Simulation summary

PET-MAD-S 1.6 (machine-learned potential) gives CdZnTe2 (#115) a Hill shear modulus of 18.53 GPa, an E_Hill of 48.51 GPa, a stiffness matrix element C11 of 70.26 GPa, a stiffness matrix element C12 of 20.41 GPa, a stiffness matrix element C13 of 34.83 GPa and a stiffness matrix element C33 of 60.63 GPa.